Calculated properties

## rhombohedral YTiAl₂O₆ (R3), Pb on the Al site (site 1 of 2), 25% Pb doping
r2SCAN meta-GGA results
change in cell volume per atom: 9.949 %

## monoclinic Si₃Ge₃N₈ (Pm), Bi on the Si site (site 3 of 3), sublattice concentration 1/6
GGA-PBEsol results
remark: doubtful
change in cell volume per atom: 5.027 %